Calculations on a Hf atom (bonded to 3 N and C, and to 2 O of the surface) of intact adsorbed HfCp(NMe2)3 on ZnO(0001) (wurtzite, hydroxylated, 5.6 bridging OH/nm²) (adsorbed at a surface density of 0.92 × 10¹⁴ per cm²) with HSE06 ΔSCF on r2SCAN+rVV10 geometries (remark: its lab check passed, but had no case like this; the slab has an unscreened polarization field; partly dissociated, with a bond stretched by over 18%; the slab's own field lowers the top's lines by roughly 0.2 eV against the substrate's; its calibration, in a metal, may not carry over; a bond of the surface opens; less sure for a transition metal in a compound) yield an EB(Hf 4f7/2) (adsorbate-free surface E_vac = 0, calibrated to one experimental line) of 18.11 eV.
With r2SCAN+rVV10 with HSE06 band edges, we obtain for the point defect Er(Zn) in ordered Mg0.5Zn0.5Se (P-4m2) (ordered alloy, chemical potentials referenced to the elemental phases) (remark: the guest's 4f shell is frozen; not checked against measurements) an E_form (EF at midgap) of -2.15 eV and a q minimizing the formation energy E_f(q) at EF = Eg/2 above the VBM of 1 e.
Calculations on a bilayer heterojunction with a PtSe2 top layer and a polar CuBiP2Se6 bottom layer (√3×√3 supercell stacked on 1×1 with a 30° rotation, lattice mismatch taken up by the polar layer, whose dipole points away from the PtSe2 on its side without Cu) with r2SCAN+rVV10 (remark: not checked against measurements) yield an interlayer binding energy of 17.95 meV Å⁻², a vertical separation between the closest atomic planes of neighboring layers of 3.190 angstrom, an electrostatic potential jump across the slab, top minus bottom vacuum of -0.405 V and an interfacial electron transfer from the polar layer to the PtSe2 layer of 3.03 ×10¹² cm⁻².
With ωB97X-D3(BJ), we obtain for the ligand-exchange reaction (cod)Ru(CH2CHCH2)2 + Si2H6 → (cod)RuH(CH2CHCH2) + CH2CHCH2SiH2SiH3 in the gas phase (cod: 1,5-cyclooctadiene) a ΔS of reaction at 1 bar and 298 K of 74.3 J/(mol K) and a reaction zero-point energy change ΔE_ZPE of -9.3 kJ/mol.
With PBEsol ΔSCF on r2SCAN+rVV10 geometries, we obtain for an F atom (bonded to Mo; F-Mo 1.80 Å; one of 2 alike) of intact adsorbed MoF6 on (001) facet of monoclinic-phase HfO2, fluorinated to 7.6 bridging F per nm² (adsorbed at a surface density of 0.95 × 10¹⁴ per cm²) (remark: its lab check passed, but had no case like this; one of several forms of this termination; the surface is metastable, as it has a lower form; partly dissociated, with a bond stretched by over 18%; at best metastable, as a reacted form is lower; less sure, as electrons probably drifted into a level that the hole pulls down) an EB(F 1s) (adsorbate-free surface E_vac = 0, calibrated to one experimental line) of 691.84 eV.
Calculations on an O atom (bonded to 2 In and 2 Zn; 3.99 Å from the defect) at an O vacancy (charge +2; the missing O was bonded to 3 In and 1 Zn; nearest metals Zn at 2.1 Å, In at 2.4 Å, In at 2.5 Å, In at 2.6 Å and In at 3.1 Å) in amorphous In-Zn oxide (In:Zn = 5:1) with HSE06 on r2SCAN geometries (remark: such values missed their lab check; a learned potential made the glass) yield a nuclear quadrupole coupling constant C_Q of ¹⁷O of 1.47 MHz.
Calculations on Ni(CH2CHCH2)* → Ni* + CH2CHCH2* on the Al-terminated (100) surface of NiAl with rev-vdW-DF2 (remark: this method missed its lab check) yield a transition-state energy relative to the adsorbed reactant of 0.80 eV.
Calculations on the reaction Ru(Me-amd)2(CO)2* → Ru(CH3NC(CH3)NCH2)(Me-amd)(CO)2* + H* on Ru(0001) precovered with 12.6 Si per nm² (1.59 nm² cell, Me-amd: N,N'-dimethylacetamidinate) with RPBE//rev-vdW-DF2 (remark: this method puts whole depositions too far uphill; the surface itself rearranges; an adsorbed state may be short-lived; the layer rearranges into a higher form than its reference, and a lower one may exist; the layer has a lower arrangement that the search missed; the search may have missed a lower arrangement of the layer) yield a reaction energy for separately adsorbed reactants and products of -0.50 eV.